Calculations on Hf6AlGa (P-6m2) with LAK yield a density of states within about 0.2 eV of the Fermi level of 0.671 states/eV per atom.
With r²SCAN+SOC, we obtain for intermetallic UCoGa$_{5}$ (P4/mmm, No. 123) (+2% [001] uniaxial strain) a density of states within about 0.2 eV of the Fermi level of 0.698 states/eV per atom, an energy relative to the unstrained cell of 3.663 meV/atom and a uniaxial stress, positive in tension of 3.417 GPa.
Calculations on cubic Laves phase TiCr$_{2}$ with vdW-DF-C09 yield a density of states within about 0.2 eV of the Fermi level of 0.527 states/eV per atom.
Calculations on intermetallic FeNiPt$_{6}$ (I4/mmm, No. 139) with v2-sregTM yield a density of states within about 0.2 eV of the Fermi level of 0.753 states/eV per atom, a spin polarisation near the Fermi level of -21.37 % and a largest spin moment on one atom of 3.239 μB.
Calculations on lanthanum platinum lead silicide (LaPtPb$_{2}$Si) (I4mm, No. 107) with HSE06 yield a density of states within about 0.2 eV of the Fermi level of 0.250 states/eV per atom.
With r²SCAN+SOC, we obtain for intermetallic MnCu$_{4}$Hg$_{5}$ (P4/mmm, No. 123) a density of states within about 0.2 eV of the Fermi level of 0.284 states/eV per atom, a largest spin moment on one atom of 4.139 μB and a largest orbital moment on one atom, in size of 0.009 μB.
With LDA, we obtain for Ti2LuYO6 (P-3m1) (on the lattice of YLuAl2O6) a density of states within about 0.2 eV of the Fermi level of 0.563 states/eV per atom and a largest spin moment on one atom of 0.000 μB.
With AM05, we obtain for Sc$_{5}$Sb$_{4}$Se (I4/m, No. 87) a density of states within about 0.2 eV of the Fermi level of 0.279 states/eV per atom.
With HSE06+D3(BJ), we obtain for Sn$_{3}$Se$_{4}$Te$_{2}$ (P$\bar{6}$m2, No. 187) (remark: doubtful) a density of states within about 0.2 eV of the Fermi level of 0.338 states/eV per atom.
With WC, we obtain for YAgAl (P-62m) a density of states within about 0.2 eV of the Fermi level of 0.630 states/eV per atom.
With r²SCAN, we obtain for calcium iridium nickel phosphide (Ca$_{2}$IrNi$_{3}$P$_{4}$) (P$\bar{4}$m2, No. 115) a density of states within about 0.2 eV of the Fermi level of 0.532 states/eV per atom.
Calculations on intermetallic MnRh$_{2}$Cu$_{6}$ (C2/m, No. 12) with GGA-PBEsol yield a density of states within about 0.2 eV of the Fermi level of 0.566 states/eV per atom, a spin polarisation near the Fermi level of 12.12 % and a largest spin moment on one atom of 3.195 μB.